[r2SCAN+D4] Bi3SCl7 (P3m1): average volume per atom = 30.6 Å³/atom
[r2SCAN+rVV10] PaOI3 (Pnma): average volume per atom = 34.8 Å³/atom
[r2SCAN] NbZrC2 (Fd-3m): average volume per atom = 12.1 Å³/atom
[revTPSS] Zr4BaN6 (P2/c): average volume per atom = 15.5 Å³/atom
[r2SCAN] Li2MgSi2Te2Se4 (P1): average volume per atom = 26.6 Å³/atom
[r2SCAN] HfRu2Si (Fm-3m): average volume per atom = 14.5 Å³/atom
[PBEsol] Zn2NiLa2 (Cmcm): average volume per atom = 21.8 Å³/atom
[HSE06] RaSn2O5 (P-1): average volume per atom = 17.0 Å³/atom